Computed values

- surface step N2H4* + O* → NH2NH* + OH* on an Mo(110) slab carrying 6.2 preadsorbed O atoms per nm², slab area 1.12 × 10⁻¹⁴ cm² per cell: harmonic transition-state theory on rev-vdW-DF2 (remark: this method missed its lab check on clean surfaces' barriers) log10(k_f/s⁻¹) at 200 °C, per site at unit coverages 5.7, log10(k_f/s⁻¹) at 300 °C, per site at unit coverages 7.0, log10(k_f/s⁻¹) at 400 °C, per site at unit coverages 7.8, log10 of the reverse reaction rate per site in s⁻¹ at unit coverages and 300 °C 2.1
- CH2CC(O)CCHCHC adsorbed on Ir(111): r²SCAN+rVV10//rev-vdW-DF2 (remark: the same calculation in rev-vdW-DF2 missed its lab check) formation energy E_f with respect to gaseous CH4, H2O and H2 8.16 eV
- amorphous In-Ga oxide (In:Ga = 1:2), O atom (bonded to 1 In and 2 Ga; to 2 In and 2 Ga without the defect; 2.65 Å from the defect) at an O vacancy holding one H (charge -1; as H on metal; the missing O was bonded to 4 Ga; nearest metals Ga at 1.7 Å, Ga at 2.0 Å, Ga at 2.2 Å, Ga at 2.2 Å and Ga at 3.3 Å): LAK on r²SCAN geometries (remark: such values missed their lab check; a learned potential made the glass; it may ionize in a larger cell; metals trap two of the electrons, and in HSE06 such forms are almost never as stable as charge +1) ¹⁷O quadrupolar coupling constant C_Q 5.17 MHz
- an adlayer of Cp on Si-terminated TiSi(210) (axes b < c < a), 1.95 nm² cell: r²SCAN+rVV10//rev-vdW-DF2 (remark: not checked against measurements; a forced packing, past saturation) mean energy of formation per adsorbate from CH4(g) and H2(g) at 4.6 per nm² 6.45 eV
- a-InGaZnO4 at a low density of 5.53 g/cm³, Zn atom (neighbours O at 1.84 and 1.86 Å; nearest metal Ga at 2.56 Å; 1.8 Å from the defect) at an O vacancy (charge +1; the missing O was bonded to 2 Ga and 2 Zn; nearest metals Zn at 1.8 Å, Ga at 2.1 Å, Ga at 2.4 Å, Zn at 2.6 Å and Ga at 3.1 Å): HSE06 on r²SCAN geometries (remark: a learned potential made the glass; this form is never the stable one in HSE06) s contribution to the local spin moment in the PAW sphere 0.044 electrons, p spin population ρ_p inside the atom's PAW sphere 0.064 electrons, atomic d spin population ρ_d within the PAW radius 0.029 electrons
- wurtzite Al0.75Sc0.25N with B on 2.08% of the cation sites, stress-free, one quasi-random Al35Sc12BN48 cell, single domain: HSE06 (remark: not checked against measurements) elastic modulus C11 336 GPa, elastic modulus C12 151 GPa, elastic modulus C13 132 GPa, elastic modulus C33 246 GPa, elastic modulus C44 110 GPa
- TaNI4* dissociation to TaNI3* + I* over ε-TaN(10-11) with N termination: harmonic transition-state theory on r²SCAN+rVV10//rev-vdW-DF2 (remark: the same calculation in rev-vdW-DF2 missed its lab check on barriers) log₁₀ of the forward rate constant k_f (s⁻¹) at 200 °C 12.2, log₁₀ of the forward rate constant k_f (s⁻¹) at 300 °C 12.2, log₁₀ of the forward rate constant k_f (s⁻¹) at 400 °C 12.2, log10 of the reverse reaction rate per site in s⁻¹ at unit coverages and 300 °C 0.3
- layer of atomic F on the Ru(0001) surface, 10.5 at./nm² of F: BEEF-vdW on rescaled rev-vdW-DF2 geometries (remark: the same calculation in rev-vdW-DF2 missed its lab check on pure metals) mean adsorption energy per F atom (F taken from gaseous HF minus ½ H2, negative if exothermic) -0.21 eV
- clean Si(100)-p(2×2) with buckled dimers, C atom (bonded to 2 H, O and C) of intact adsorbed EtOH, surface coverage 0.85 nm⁻²: HSE06 ΔSCF on r²SCAN+rVV10 geometries (remark: less sure, as electrons probably drifted into a level that the hole pulls down) C 1s core-electron binding energy (CEBE) from the adsorbate-free substrate's vacuum level on a scale anchored to one measured line 292.40 eV
- amorphous SiO2 with a surface OH density of 4.1 nm⁻², surface O atom (bonded to Si, and to Al of the adsorbate; 0.4 Å below the adsorbate-free surface's top heavy atom) beside reacted Al(NMe2)3 (turned into C6H20AlN3 (with H2 from the slab, on O)), surface coverage 0.69 nm⁻²: PBEsol ΔSCF on r²SCAN+rVV10 geometries (remark: its lab check passed, but had no case like this; one small patch, and a learned potential made the glass; the surface is metastable, as it has a lower form; other products may be lower) O 1s core-electron binding energy (CEBE) from the adsorbate-free substrate's vacuum level on a scale anchored to one measured line 537.30 eV, O 1s CLS relative to the substrate component -0.86 eV
- In-Ga-Zn oxide (amorphous, 1:2:1 metal atomic ratio), H atom (neighbours Zn at 1.69 Å (which has 4 O); nearest O at 2.30 and 2.34 Å) with the most spin in its sphere at interstitial H (charge 0; as H on metal; nearest metals Zn at 1.7 Å, Zn at 2.6 Å, Ga at 2.9 Å, Ga at 3.2 Å and Zn at 3.3 Å): r²SCAN (remark: a learned potential made the glass; the structure isn't a minimum in HSE06; this form is never the stable one in HSE06) isotropic hyperfine constant A_iso of ¹H 951 MHz, principal value of A(¹H) with the smallest magnitude 946 MHz, middle eigenvalue of the ¹H hyperfine matrix (ordered by magnitude) 952 MHz, ¹H hyperfine interaction along the principal axis of strongest coupling 955 MHz
- gas-phase reaction AlBr3(CO) → AlBr3 + CO: CCSD(T)//PBE0-D3(BJ) bond dissociation enthalpy at 298 K 42.5 kJ/mol
- gas-phase Rh(CO)⁺ production via e⁻ + Rh(CO)(PH3) → Rh(CO)⁺ + PH3 + 2e⁻: CCSD(T)//ωB97X-D3(BJ) (remark: not checked against measurements) thermochemical threshold at 0 K 9.32 eV
- baddeleyite-type hafnium(IV) oxide, Sn replacing Hf (Sn_Hf), charge -1, spin 1/2, about C1 symmetry, nucleus: O with 3 Hf at 2.11 to 2.20 Å and 1 Sn at 2.37 Å, 2.37 Å from the atom with the most spin: HSE06 (remark: this charge is never the stable one) ¹⁷O A-tensor eigenvalue of smallest magnitude -43.8 MHz, ¹⁷O A-tensor eigenvalue of intermediate magnitude -44.0 MHz, largest-magnitude principal value of the ¹⁷O hyperfine tensor -66.5 MHz, A_iso^core(¹⁷O) 5.35 MHz
- gas-phase reaction IrF5 → IrF4 + F: optB88-vdW//PBE0-D3(BJ) (remark: not checked against measurements) heat of reaction, ΔH, at 298 K 225.6 kJ/mol
- homogeneous gas reaction in which SiCl(CH3)3 and BH3 swap ligands to yield SiH(CH3)3 and BH2Cl: CCSD(T)//ωB97X-D3(BJ) (remark: not checked against measurements) ΔH‡ (298 K, singlet path, vs. separated reactants) 57.6 kJ/mol